Computed values

Formula, System, Method, Remark, Energy relative to adsorbed H [eV]
subsurface interstitial H under the Ir(100) surface, "1.7 H atoms/nm², most stable site 2.15 to 4.3 Å deep", r2SCAN+rVV10 on rescaled rev-vdW-DF2 geometries, "the same calculation in rev-vdW-DF2 missed its lab check on pure metals; the real surface reconstructs, unlike this one; reference state: not fully relaxed", 1.71
hydrogen interstitial in the subsurface region of Mo(110), "weakest-bound H at 10.7 atoms/nm² (6/cell), most stable site at 2.15–4.3 Å depth, others still adsorbed", RPBE on rescaled rev-vdW-DF2 geometries, the same calculation in rev-vdW-DF2 missed its lab check on pure metals, 1.22
hydrogen interstitial in the subsurface region of Ru(0001), "H coverage 15.7 atoms/nm² (9 per cell), most weakly bound atom at its most stable subsurface site within 2.15 Å of the surface, the rest staying adsorbed", r2SCAN+rVV10 on rescaled rev-vdW-DF2 geometries, the same calculation in rev-vdW-DF2 missed its lab check on pure metals, 0.92